First-principles data

Crystal, Symmetry, Method, Result
Au6ZnAl, P-6m2, r²SCAN, Im ε_inter at ħω = 3 eV 10; Im ε_inter at ħω = 5 eV 4.7
YRhGe2, R-3m, r²SCAN, Im ε_inter at ħω = 0.5 eV 34; Im ε_inter at ħω = 0.75 eV 28; Im ε_inter at ħω = 1 eV 29; Im ε_inter at ħω = 1.25 eV 23; Im ε_inter at ħω = 1.5 eV 19; Im ε_inter at ħω = 2 eV 12
Sr3YAg4, P4/mmm, r²SCAN, Im ε_inter at ħω = 3 eV 6.4; Im ε_inter at ħω = 5 eV 3.8
cubic TiNiRhGa, F-43m, r²SCAN, Im ε_inter at ħω = 0.5 eV 138; Im ε_inter at ħω = 0.75 eV 61; Im ε_inter at ħω = 1 eV 28; Im ε_inter at ħω = 1.25 eV 14; Im ε_inter at ħω = 1.5 eV 17; Im ε_inter at ħω = 2 eV 21
rhombohedral Pt2Te4Cl, R-3m, r2SCAN+rVV10, Im ε_inter at ħω = 0.5 eV 39; Im ε_inter at ħω = 0.75 eV 15; Im ε_inter at ħω = 1 eV 12; Im ε_inter at ħω = 1.25 eV 22; Im ε_inter at ħω = 1.5 eV 24; Im ε_inter at ħω = 2 eV 26
tetragonal SrMg8Ga4, I4/mmm, r²SCAN, Im ε_inter at ħω = 3 eV 9.2; Im ε_inter at ħω = 5 eV 2.2
tetragonal Mg3AgGa12, P4/mmm, r²SCAN, Im ε_inter at ħω = 0.5 eV 139; Im ε_inter at ħω = 0.75 eV 144; Im ε_inter at ħω = 1 eV 119; Im ε_inter at ħω = 1.25 eV 66; Im ε_inter at ħω = 1.5 eV 37; Im ε_inter at ħω = 2 eV 17
monoclinic Ca2Rh2GaSn3, Cm, r²SCAN, Im ε_inter at ħω = 0.5 eV 53; Im ε_inter at ħω = 0.75 eV 36; Im ε_inter at ħω = 1 eV 25; Im ε_inter at ħω = 1.25 eV 20; Im ε_inter at ħω = 1.5 eV 17; Im ε_inter at ħω = 2 eV 12